r²SCAN gives an O atom (bonded to 1 In and 3 Zn; 3.89 Å from the defect) at an O vacancy holding one H (charge +1; as H on metal; the missing O was bonded to 1 In, 1 Ga and 1 Zn; nearest metals Ga at 2.0 Å, In at 2.1 Å, Zn at 2.7 Å, In at 3.1 Å and Ga at 3.4 Å) in amorphous InGaZnO4 cooled from the melt at 270 K/ps (remark: such values missed their lab check; a learned potential made the glass) a quadrupole coupling C_Q of ¹⁷O of -1.93 MHz and a field-gradient asymmetry η of 0.22.